Simulation summary

Within detailed balance with unit sticking on rev-vdW-DF2, Al(C2H5)F2 on the mixed aluminum/rhodium-terminated RhAl (110) surface (remark: this method missed its lab check on binding energies) is found to have a log10(kd/s⁻¹) for desorption at 200 °C of -1.8, a log10(kd/s⁻¹) for desorption at 300 °C of 1.7 and a log10(kd/s⁻¹) for desorption at 400 °C of 4.0.

Ni(PF3)4 on the mixed nickel/silicon-terminated NiSi (111) surface was studied in detailed balance with unit sticking on r²SCAN+rVV10//rev-vdW-DF2 (remark: the same calculation in rev-vdW-DF2 missed its lab check on binding energies), where its log10(kd/s⁻¹) for desorption at 200 °C equals 11.5, its log10(kd/s⁻¹) for desorption at 300 °C equals 12.5 and its log10(kd/s⁻¹) for desorption at 400 °C equals 13.1.

AlCl3 adsorbed on the Ru(0001) surface was studied in detailed balance with unit sticking on RPBE//rev-vdW-DF2 (remark: the same calculation in rev-vdW-DF2 missed its lab check on binding energies; some starts fell apart, so it may be short-lived), where its log10(kd/s⁻¹) for desorption at 200 °C equals 4.7, its log10(kd/s⁻¹) for desorption at 300 °C equals 6.6 and its log10(kd/s⁻¹) for desorption at 400 °C equals 8.0.

Within detailed balance with unit sticking on optB88-vdW//rev-vdW-DF2, MoCl4 adsorbed on the Mo(110) surface (remark: the same calculation in rev-vdW-DF2 missed its lab check on binding energies; some starts fell apart, so it may be short-lived) is found to have a log10(kd/s⁻¹) for desorption at 200 °C of -41.0, a log10(kd/s⁻¹) for desorption at 300 °C of -30.7 and a log10(kd/s⁻¹) for desorption at 400 °C of -23.5.

Within detailed balance with unit sticking on optB88-vdW//rev-vdW-DF2, cyclo-C(CH2)CHCHCHCH_ads at the Ir(111) surface (remark: the same calculation in rev-vdW-DF2 missed its lab check on binding energies) is found to have a log10(kd/s⁻¹) for desorption at 200 °C of -17.8, a log10(kd/s⁻¹) for desorption at 300 °C of -11.4 and a log10(kd/s⁻¹) for desorption at 400 °C of -6.9.

Within detailed balance with unit sticking on RPBE//rev-vdW-DF2, HCN adsorbed on Si-terminated PtSi(011) (axes b < a < c) (remark: the same calculation in rev-vdW-DF2 missed its lab check on binding energies) is found to have a log10(kd/s⁻¹) for desorption at 200 °C of 9.3, a log10(kd/s⁻¹) for desorption at 300 °C of 10.6 and a log10(kd/s⁻¹) for desorption at 400 °C of 11.5.

Within detailed balance with unit sticking on optB88-vdW//rev-vdW-DF2, Al(acac)I2 adsorbed on Al/Co-terminated CoAl(110) (acac: acetylacetonate) (remark: the same calculation in rev-vdW-DF2 missed its lab check on binding energies; an adsorbate has partly split; some starts fell apart, so it may be short-lived) is found to have a log10(kd/s⁻¹) for desorption at 200 °C of -15.5, a log10(kd/s⁻¹) for desorption at 300 °C of -9.7 and a log10(kd/s⁻¹) for desorption at 400 °C of -5.6.

Within detailed balance with unit sticking on RPBE//rev-vdW-DF2, CH3CCH adsorbed on Cu(111) (remark: the same calculation in rev-vdW-DF2 missed its lab check on binding energies) is found to have a log10(kd/s⁻¹) for desorption at 200 °C of 12.3, a log10(kd/s⁻¹) for desorption at 300 °C of 13.1 and a log10(kd/s⁻¹) for desorption at 400 °C of 13.6.

Within detailed balance with unit sticking on rev-vdW-DF2, Ni(tmeda)Cl2 adsorbed on Al/Ni-terminated NiAl(110) (tmeda: tetramethylethylenediamine) (remark: this method missed its lab check on binding energies) is found to have a log10(kd/s⁻¹) for desorption at 200 °C of 0.1, a log10(kd/s⁻¹) for desorption at 300 °C of 2.9 and a log10(kd/s⁻¹) for desorption at 400 °C of 4.9.

Within detailed balance with unit sticking on optB88-vdW//rev-vdW-DF2, SiH3OC(CH3)(CHC(CH3)(O)) on the (111) surface of rhodium (remark: the same calculation in rev-vdW-DF2 missed its lab check on binding energies; a lower, chelated state may have been missed; some starts fell apart, so it may be short-lived) is found to have a log10(kd/s⁻¹) for desorption at 200 °C of -0.8, a log10(kd/s⁻¹) for desorption at 300 °C of 2.6 and a log10(kd/s⁻¹) for desorption at 400 °C of 4.9.

adsorbed TaI3 on Al-terminated Al3Ta(110) was studied in detailed balance with unit sticking on r²SCAN+rVV10//rev-vdW-DF2 (remark: the same calculation in rev-vdW-DF2 missed its lab check on binding energies), where its log10(kd/s⁻¹) for desorption at 200 °C equals -28.4, its log10(kd/s⁻¹) for desorption at 300 °C equals -20.3 and its log10(kd/s⁻¹) for desorption at 400 °C equals -14.6.

Within detailed balance with unit sticking on RPBE//rev-vdW-DF2, O2* on the Si-terminated hexagonal MoSi2(10-11) surface (remark: the same calculation in rev-vdW-DF2 missed its lab check on binding energies) is found to have a log10(kd/s⁻¹) for desorption at 200 °C of -6.6, a log10(kd/s⁻¹) for desorption at 300 °C of -2.6 and a log10(kd/s⁻¹) for desorption at 400 °C of 0.1.

CH3CH2CH2CH3 on the mixed aluminum/scandium-terminated Al3Sc (111) surface was studied in detailed balance with unit sticking on rev-vdW-DF2 (remark: this method missed its lab check on binding energies), where its log10(kd/s⁻¹) for desorption at 200 °C equals 11.5, its log10(kd/s⁻¹) for desorption at 300 °C equals 12.2 and its log10(kd/s⁻¹) for desorption at 400 °C equals 12.6.

Within detailed balance with unit sticking on r²SCAN+rVV10//rev-vdW-DF2, cyclo[CH2CH2CH2CH2CHCH]/C54-TiSi2(111), Si-terminated (remark: the same calculation in rev-vdW-DF2 missed its lab check on binding energies) is found to have a log10(kd/s⁻¹) for desorption at 200 °C of 8.8, a log10(kd/s⁻¹) for desorption at 300 °C of 10.3 and a log10(kd/s⁻¹) for desorption at 400 °C of 11.4.

Within detailed balance with unit sticking on rev-vdW-DF2, adsorbed NbBr3 on Si-terminated NbSi2(10-12) (remark: this method missed its lab check on binding energies; the surface itself rearranges) is found to have a log10(kd/s⁻¹) for desorption at 200 °C of -29.3, a log10(kd/s⁻¹) for desorption at 300 °C of -20.9 and a log10(kd/s⁻¹) for desorption at 400 °C of -15.1.

Within detailed balance with unit sticking on rev-vdW-DF2, HBr adsorbed on Si-terminated ZrSi2(021) (axes c < a < b) (remark: this method missed its lab check on binding energies; some starts fell apart, so it may be short-lived) is found to have a log10(kd/s⁻¹) for desorption at 200 °C of 11.7, a log10(kd/s⁻¹) for desorption at 300 °C of 12.2 and a log10(kd/s⁻¹) for desorption at 400 °C of 12.5.